{"compound": "Cl1 Sb1 Se1", "space_group": "R-3m", "system": "two-dimensional crystal, 3 layers", "method": "r2SCAN+D4", "cleaving energy [J/m²]": 0.21}
{"compound": "AgSe2NbO7", "space_group": "Cmcm", "system": "Bi substituting for Se, 1 in 8", "method": "MACE-MPA-0+D3(BJ) (machine-learned potential)", "substitution energy E_sub [eV]": -1.04}